Calculated properties

With DFT (PBEsol), we obtain for the (110) surface of Rb2Cu2HfTe4 (C2/m) (11.9 Å film) an E$_{surf}$ of 0.30 J/m². With HSE06 hybrid DFT, we obtain for a neutral Ba vacancy (7-fold site) in Ba2CdBi2 (Cmc21) (30-atom cell) a calculated max. energy gap near E$_F$ of 0.373 eV and a calculated energy gap between occupied and unoccupied states of 0.000 eV. With DFT (PBEsol), we obtain for the (0001) face of Ni3Sn-type UPt$_3$ (film thickness 5.0 Å) an electronic density of states near the Fermi level (within about 0.2 eV) of 1.864 states/eV per atom, a spin polarization P close to the Fermi level of 81.82 % and a largest on-site spin moment of 1.460 μ_B. With r²SCAN+SOC, we obtain for the (11$\bar{2}$0) face of TiVMo$_2$N$_4$ (P$\bar{6}$m2) (film thickness 4.2 Å) an electronic density of states near the Fermi level (within about 0.2 eV) of 0.655 states/eV per atom. Calculations on SiSe (Cmc21) with r²SCAN+rVV10 yield a volume per atom of 24.4 Å^3/atom. With DFT (PBEsol), we obtain for MgHg$_4$S$_3$Se$_2$ (F222) a volume per atom of 26.3 Å^3/atom. Calculations on Ag$_8$Sn$_3$ (C2/m) with v2-sregTM yield an electronic density of states near the Fermi level (within about 0.4 eV) of 0.311 states/eV per atom. With rev-vdW-DF2, we obtain for a neutral selenium-on-sulfur antisite defect in HfTiS$_2$Se$_2$ (P2/m) (24-atom simulation cell) an electronic density of states near the Fermi level (within about 0.4 eV) of 0.247 states/eV per atom. Calculations on the (11$\bar{2}$0) face of Ti$_4$AlSiC$_2$ (P$\bar{6}$m2) (film thickness 4.5 Å) with HSE06 hybrid DFT yield a calculated VBM–CBM gap of 0.00 eV. Calculations on Hf6HgPb2 (P-62m) with PET-OMAD-S (machine-learned potential) (remark: doubtful: it relaxed to a cell whose proportions differ from the given one's by over 8%) yield a volume per atom of 21.8 Å^3/atom. With r2SCAN meta-GGA, we obtain for a neutral copper-on-indium antisite defect in NbCuIn$_2$ (P4/mmm) (32-atom supercell, elemental reference states) (remark: doubtful) a formation energy E$_f$ of 0.29 eV. With r2SCAN meta-GGA, we obtain for the (101) surface of Ta2VMo3 (P4/mmm) (11.9 Å film) a work function of 3.74 eV. Calculations on the (001) surface of La8PdSn2 (C2/m) (6.4 Å film) with AM05 (remark: doubtful: it includes the strain energy of another functional's geometry) yield an E$_{surf}$ of 0.98 J/m². With HSEsol, we obtain for a neutral tin-site vacancy in La$_5$Ag$_2$Sn (I4/mcm) (32-atom simulation cell) an electronic density of states near the Fermi level (within about 0.4 eV) of 0.961 states/eV per atom. With DFT-LDA, we obtain for the (110) surface of Ni3InAl2 (P4/mmm) (6.2 Å film) a calculated VBM–CBM gap of 0.00 eV. Calculations on the (11-20) surface of Cs2LiIrBr6 (P-3m1) (14.9 Å film) with rSCAN yield an EA of 3.59 eV. Calculations on rhombohedral bismuth(III) selenide (R$\bar{3}$m) with r²SCANh+SOC yield a calculated max. energy gap near E$_F$ of 0.252 eV and a calculated energy gap between occupied and unoccupied states of 0.252 eV. In experiments on Bi2Se3 (R-3m), the band gap is 0.3 eV (298 K). Calculations on Cs$_2$Rb$_2$HgBi$_2$ (R$\bar{3}$m) with r²SCAN+SOC yield a volume per atom of 55.0 Å^3/atom. With MS-B86bl, we obtain for a neutral scandium-on-rhodium antisite defect (site 2 of 2) in LaSc$_5$Rh$_4$ (P4/mmm) (40-atom simulation cell) an electronic density of states near the Fermi level (within about 0.4 eV) of 0.704 states/eV per atom. With r²SCAN+SOC, we obtain for rhenium on the molybdenum site (site 4 of 4) in W$_3$Mo$_8$ (C2/m) (1 out of 24) an electronic density of states near the Fermi level (within about 0.4 eV) of 0.560 states/eV per atom. With optB88-vdW, we obtain for chlorine on the selenium site (site 1 of 3) in BaYBSe$_4$ (P2$_1$/m) (1 out of 16) a total magnetic moment per cell of 1 μ_B and a largest on-site spin moment of 0.307 μ_B. Calculations on a neutral zinc-on-tin antisite defect in Mg$_3$ZnSn$_2$O$_8$ (Imm2) (28-atom simulation cell) with r²SCAN+D3(BJ)-ATM yield a total magnetic moment per cell of 2 μ_B and a largest on-site spin moment of 0.328 μ_B. With PBEsol+DMFT, we obtain for titanium on the tungsten site (site 2 of 2) in W$_3$Cr$_2$N$_5$ (P$\bar{6}$m2) (1 out of 12) a maximum long-time d-shell magnetic moment in the paramagnetic phase of 0.855 μ_B and a largest instantaneous d-shell magnetic moment of 2.157 μ_B. Calculations on the (11-20) surface of LaZrSbO6 (P312) (8.1 Å film) with r²SCAN+D3(BJ)-ATM yield a calculated minimum direct band gap of 3.155 eV. With DFT (PBEsol), we obtain for ScV3B8 (P6/mmm) an electronic density of states near the Fermi level (within about 0.4 eV) of 0.300 states/eV per atom. Calculations on iodine on the tellurium site in CrPd$_5$Te (P4/mmm) (1 out of 4) with r2SCAN meta-GGA (remark: not the ground state) yield a substitutional energy of 1.44 eV. With DFT (PBEsol), we obtain for the (10-10) surface of Mn3Rh2Pt (P-3m1) (11.1 Å film) a magnetic moment of 2.11 Bohr magnetons per atom. Calculations on TiMo$_5$Pt$_2$ (P$\bar{4}$m2) with r2SCAN meta-GGA yield an electronic density of states near the Fermi level (within about 0.4 eV) of 0.972 states/eV per atom. Calculations on tin on the silicon site (site 2 of 7) in Ge$_7$Si$_7$C$_2$ (P1) (1 out of 14) with PET-OMat-S (machine-learned potential) yield a substitutional energy of 0.68 eV. Calculations on the (100) face of disodium chromate (I$\bar{4}$2m) (film thickness 11.0 Å) with HSE06 hybrid DFT yield a mean nearest-neighbour distance of 1.799 Å, a vertical distance between the film's topmost and bottommost nuclei of 9.811 Å and a shortest nearest-neighbor distance of 1.618 Å. With DFT (PBEsol), we obtain for a (100)-oriented slab of AgCu$_7$ (approximately 7 Å thick) an electronic density of states near the Fermi level (within about 0.2 eV) of 0.332 states/eV per atom. Calculations on the (11$\bar{2}$0) face of CdZn$_3$Se$_3$Te (P3m1) (film thickness 4.1 Å) with HISS yield an EA of 2.97 eV.